First-principles data

pyrite-type nickel diselenide [Pa-3] was studied in DFT (r2SCAN), where its electron effective mass for density of states calculations equals 5.2 m0, its N<sub>c</sub> at room temperature equals 3e+20 per cm³, its spacing of the two lowest conduction bands in the spin channel of the CBM equals 0.00 eV, its hole eff. mass equals 1.4 m0, its DOS effective mass m*<sub>DOS</sub> (holes) equals 2.1 m0 and its effective density of states at the valence band edge at room temperature equals 7.9e+19 per cm³.
orthorhombic PtAt<sub>2</sub>Br<sub>2</sub> [Cmmm] was studied in r²SCAN+rVV10, where its electron effective mass for density of states calculations equals 0.82 m0, its N<sub>c</sub> at room temperature equals 1.9e+19 per cm³, its spacing of the two lowest CBs equals 0.58 eV, its hole eff. mass equals 1.8 m0, its DOS effective mass m*<sub>DOS</sub> (holes) equals 2.9 m0 and its effective density of states at the valence band edge at room temperature equals 1.2e+20 per cm³.
Within r²SCAN+U, rhombohedral FeAlO<sub>3</sub> [R-3] is found to have an electron effective mass for density of states calculations of 16 m0, a N<sub>c</sub> at room temperature of 1.6e+21 per cm³, a spacing of the two lowest conduction bands in the spin channel of the CBM of 0.00 eV, a hole eff. mass of 4.8 m0, a DOS effective mass m*<sub>DOS</sub> (holes) of 10 m0 and an effective density of states at the valence band edge at room temperature of 8e+20 per cm³.
monoclinic Ba<sub>2</sub>V<sub>3</sub>F<sub>10</sub> [C2/m] was studied in r²SCAN+U, where its electron effective mass for density of states calculations equals 0.54 m0, its N<sub>c</sub> at room temperature equals 9.9e+18 per cm³, its spacing of the two lowest conduction bands in the spin channel of the CBM equals 0.41 eV, its DOS effective mass m*<sub>DOS</sub> (holes) equals 26 m0, its effective density of states at the valence band edge at room temperature equals 3.3e+21 per cm³ and its separation of the two highest valence bands in the VBM spin channel equals 0.07 eV.
Within r²SCAN+rVV10, tetragonal AuAl<sub>5</sub>Te<sub>8</sub> [P-42m] is found to have an electron effective mass for density of states calculations of 0.63 m0, a N<sub>c</sub> at room temperature of 1.3e+19 per cm³, a spacing of the two lowest CBs of 0.00 eV, a hole eff. mass of 0.76 m0, a DOS effective mass m*<sub>DOS</sub> (holes) of 2.6 m0 and an effective density of states at the valence band edge at room temperature of 1.1e+20 per cm³.
monoclinic Sr<sub>3</sub>CuNb<sub>2</sub>O<sub>9</sub> [C2/m] was studied in DFT (r2SCAN), where its electron effective mass for density of states calculations equals 5.5 m0, its N<sub>c</sub> at room temperature equals 3.3e+20 per cm³, its spacing of the two lowest conduction bands in the spin channel of the CBM equals 0.98 eV, its hole eff. mass equals 1.7 m0, its DOS effective mass m*<sub>DOS</sub> (holes) equals 4.4 m0 and its effective density of states at the valence band edge at room temperature equals 2.3e+20 per cm³.
Within r²SCAN+rVV10, orthorhombic antimony triselenide [Pnma] is found to have an electron effective mass for density of states calculations of 0.21 m0, a N<sub>c</sub> at room temperature of 2.4e+18 per cm³, a spacing of the two lowest CBs of 0.47 eV, a hole eff. mass of 1.2 m0, a DOS effective mass m*<sub>DOS</sub> (holes) of 2.0 m0 and an effective density of states at the valence band edge at room temperature of 7.1e+19 per cm³.
Within DFT (r2SCAN), rhombohedral La<sub>3</sub>O<sub>3</sub>S [R-3] is found to have an electron effective mass for density of states calculations of 1.3 m0, a N<sub>c</sub> at room temperature of 3.7e+19 per cm³, a spacing of the two lowest CBs of 0.04 eV, a hole eff. mass of 4.1 m0, a DOS effective mass m*<sub>DOS</sub> (holes) of 9.5 m0 and an effective density of states at the valence band edge at room temperature of 7.3e+20 per cm³.
monoclinic MgInF<sub>5</sub> [C2/c] was studied in DFT (r2SCAN), where its electron effective mass for density of states calculations equals 0.58 m0, its N<sub>c</sub> at room temperature equals 1.1e+19 per cm³, its spacing of the two lowest CBs equals 2.45 eV, its hole eff. mass equals 6.3 m0, its DOS effective mass m*<sub>DOS</sub> (holes) equals 7.9 m0 and its effective density of states at the valence band edge at room temperature equals 5.6e+20 per cm³.
Within r²SCAN+rVV10, monoclinic ordered Cs<sub>0.5</sub>K<sub>0.5</sub>TlCl<sub>2</sub> [P2/m] is found to have an electron effective mass for density of states calculations of 0.52 m0, a N<sub>c</sub> at room temperature of 9.4e+18 per cm³, a spacing of the two lowest CBs of 0.57 eV, a hole eff. mass of 1.8 m0, a DOS effective mass m*<sub>DOS</sub> (holes) of 2.1 m0 and an effective density of states at the valence band edge at room temperature of 7.6e+19 per cm³.
Within DFT (r2SCAN), Lu2CuB4O10 [P21/c, no. 14] is found to have an electron effective mass for density of states calculations of 10 m0, a N<sub>c</sub> at room temperature of 8.1e+20 per cm³, a spacing of the two lowest conduction bands in the spin channel of the CBM of 0.00 eV, a separation between the spin-up and spin-down conduction band minima of 3.62 eV, a hole eff. mass of 40 m0 and a DOS effective mass m*<sub>DOS</sub> (holes) of 21 m0.
Rb3LiTi7O16 [P1] was studied in DFT (r2SCAN), where its electron effective mass for density of states calculations equals 9.8 m0, its N<sub>c</sub> at room temperature equals 7.7e+20 per cm³, its spacing of the two lowest CBs equals 0.03 eV, its hole eff. mass equals 1.2 m0, its DOS effective mass m*<sub>DOS</sub> (holes) equals 2.6 m0 and its effective density of states at the valence band edge at room temperature equals 1e+20 per cm³.
Within r²SCAN+rVV10, tetragonal Sr<sub>2</sub>InO<sub>3</sub>Br [P4/nmm] is found to have an electron effective mass for density of states calculations of 0.36 m0, a N<sub>c</sub> at room temperature of 5.5e+18 per cm³, a spacing of the two lowest CBs of 0.33 eV, a hole eff. mass of 0.87 m0, a DOS effective mass m*<sub>DOS</sub> (holes) of 2.2 m0 and an effective density of states at the valence band edge at room temperature of 8.3e+19 per cm³.
orthorhombic AgTe<sub>3</sub>I [Pmna] was studied in r²SCAN+rVV10, where its electron effective mass for density of states calculations equals 1.0 m0, its N<sub>c</sub> at room temperature equals 2.5e+19 per cm³, its spacing of the two lowest CBs equals 0.00 eV, its hole eff. mass equals 1.1 m0, its DOS effective mass m*<sub>DOS</sub> (holes) equals 1.4 m0 and its effective density of states at the valence band edge at room temperature equals 4.1e+19 per cm³.
Within r²SCAN+U, orthorhombic Li<sub>4</sub>TiF<sub>7</sub> [Imm2] is found to have an electron effective mass for density of states calculations of 13 m0, a N<sub>c</sub> at room temperature of 1.1e+21 per cm³, a spacing of the two lowest conduction bands in the spin channel of the CBM of 0.00 eV, a separation between the spin-up and spin-down conduction band minima of 0.68 eV, a DOS effective mass m*<sub>DOS</sub> (holes) of 14 m0 and an effective density of states at the valence band edge at room temperature of 1.3e+21 per cm³.
monoclinic Tl<sub>2</sub>NiNp<sub>3</sub>O<sub>12</sub> [C2/m] was studied in DFT (r2SCAN), where its electron effective mass for density of states calculations equals 15 m0, its N<sub>c</sub> at room temperature equals 1.5e+21 per cm³, its spacing of the two lowest conduction bands in the spin channel of the CBM equals 0.00 eV, its separation between the spin-up and spin-down conduction band minima equals 0.04 eV, its DOS effective mass m*<sub>DOS</sub> (holes) equals 19 m0 and its effective density of states at the valence band edge at room temperature equals 2.1e+21 per cm³.
trigonal RbMnAsCl<sub>6</sub> [P312] was studied in r²SCAN+U+rVV10, where its electron effective mass for density of states calculations equals 2.9 m0, its N<sub>c</sub> at room temperature equals 1.2e+20 per cm³, its spacing of the two lowest conduction bands in the spin channel of the CBM equals 0.03 eV, its hole eff. mass equals 31 m0, its DOS effective mass m*<sub>DOS</sub> (holes) equals 19 m0 and its effective density of states at the valence band edge at room temperature equals 2e+21 per cm³.
Within DFT (r2SCAN), CsCaH2F [P4/mmm] is found to have an electron effective mass for density of states calculations of 0.47 m0, a N<sub>c</sub> at room temperature of 8e+18 per cm³, a spacing of the two lowest CBs of 1.20 eV, a hole eff. mass of 0.94 m0, a DOS effective mass m*<sub>DOS</sub> (holes) of 1.7 m0 and an effective density of states at the valence band edge at room temperature of 5.4e+19 per cm³.
Within DFT (r2SCAN), triclinic ordered Ba<sub>0.5</sub>Sr<sub>0.5</sub>Si<sub>2</sub>O<sub>2</sub>N<sub>2</sub> [P1] is found to have an electron effective mass for density of states calculations of 1.4 m0, a N<sub>c</sub> at room temperature of 4.3e+19 per cm³, a spacing of the two lowest CBs of 0.03 eV, a hole eff. mass of 3.5 m0, a DOS effective mass m*<sub>DOS</sub> (holes) of 4.1 m0 and an effective density of states at the valence band edge at room temperature of 2.1e+20 per cm³.
orthorhombic CsMgNpF<sub>6</sub> [Imma] was studied in DFT (r2SCAN), where its electron effective mass for density of states calculations equals 37 m0, its N<sub>c</sub> at room temperature equals 5.7e+21 per cm³, its spacing of the two lowest conduction bands in the spin channel of the CBM equals 0.17 eV, its DOS effective mass m*<sub>DOS</sub> (holes) equals 32 m0, its effective density of states at the valence band edge at room temperature equals 4.6e+21 per cm³ and its separation of the two highest valence bands in the VBM spin channel equals 0.09 eV.
monoclinic BaCuCoF<sub>6</sub> [C2] was studied in r²SCAN+U, where its electron effective mass for density of states calculations equals 35 m0, its N<sub>c</sub> at room temperature equals 5.3e+21 per cm³, its spacing of the two lowest conduction bands in the spin channel of the CBM equals 2.30 eV, its DOS effective mass m*<sub>DOS</sub> (holes) equals 34 m0, its effective density of states at the valence band edge at room temperature equals 5e+21 per cm³ and its separation of the two highest valence bands in the VBM spin channel equals 0.07 eV.
La2NTeF [I-4m2, no. 119] was studied in DFT (r2SCAN), where its electron effective mass for density of states calculations equals 1.3 m0, its N<sub>c</sub> at room temperature equals 3.5e+19 per cm³, its spacing of the two lowest CBs equals 0.17 eV, its hole eff. mass equals 1.4 m0, its DOS effective mass m*<sub>DOS</sub> (holes) equals 4.4 m0 and its effective density of states at the valence band edge at room temperature equals 2.3e+20 per cm³.
MnSbO4 [Pbcn] was studied in r²SCAN+U, where its electron effective mass for density of states calculations equals 1.3 m0, its N<sub>c</sub> at room temperature equals 3.7e+19 per cm³, its spacing of the two lowest conduction bands in the spin channel of the CBM equals 0.31 eV, its separation between the spin-up and spin-down conduction band minima equals 1.21 eV, its hole eff. mass equals 2.9 m0 and its DOS effective mass m*<sub>DOS</sub> (holes) equals 3.8 m0.
CsMgCl3 [P63/mmc] was studied in r²SCAN+rVV10, where its electron effective mass for density of states calculations equals 0.37 m0, its N<sub>c</sub> at room temperature equals 5.7e+18 per cm³, its spacing of the two lowest CBs equals 1.13 eV, its hole eff. mass equals 2.3 m0, its DOS effective mass m*<sub>DOS</sub> (holes) equals 2.1 m0 and its effective density of states at the valence band edge at room temperature equals 7.7e+19 per cm³.